Computed values

With PBE+D3(BJ), we obtain for S3SeZr2 (P3m1, trigonal) a heat of formation of -1.57 eV per atom.
With GGA-PBE, we obtain for Al3AsP2 (Pmm2, orthorhombic) an effective mass of electrons of 0.31 m0.
Calculations on BC2O (P2221) (on the lattice of BC2N) with TPSS yield an electronic density of states at the Fermi level N(E_F) of 0.213 states/eV per atom.
Calculations on MoS8W3 (Imm2, orthorhombic) with GFN1-xTB (tight binding) yield a volume per atom of 17.2 Å³ per atom.
Calculations on MoS6Se2W3 (Imm2, orthorhombic) with PET-MAD-S 1.6+D3(BJ) (machine-learned potential) (remark: without LO-TO splitting) yield a highest optical phonon frequency at Γ of 429 cm^-1.
As measured, Mg2Sr (P63/mmc) has a = 6.44, c = 10.49 Å (C14). Calculations on Mg2Sr (P63/mmc, hexagonal) with DFT-LDA yield a crystallographic density D_x of 2.595 g/cm3, an avg. NN distance r_NN of 3.270 angstrom, a lattice parameter a of 6.341 angstrom, a c of 10.01 angstrom and a ⟨d⟩ from the Sr site to its 16 NNs of 3.718 angstrom.
With r²SCAN, we obtain for alpha-Ge3N4 (-2% biaxial strain in the (0001) plane) a relative change in the (0001) interplanar spacing of 1.340 %.
With revPBE, we obtain for MgP2Sn (P3m1, trigonal) (remark: without LO-TO splitting) a highest optical phonon frequency at Γ of 377 cm^-1.
With r²SCAN+rVV10, we obtain for ScGaMgO4 (R3m) (+4.5% biaxial strain in the (10-10) plane) an effective mass of electrons of 0.40 m0.
Calculations on Cu2NiPt (R3m, rhombohedral) with GGA-PBEsol yield a volume per atom of 12.3 Å³ per atom.
With HSE06@PBE, we obtain for OSeZr (F-43m, cubic) a calculated direct band gap of 2.592 eV.
Calculations on CoIn3Ni2 (Cmmm, orthorhombic) with PET-OMat-S (machine-learned potential) (remark: without LO-TO splitting) yield a highest optical phonon frequency at Γ of 244 cm^-1.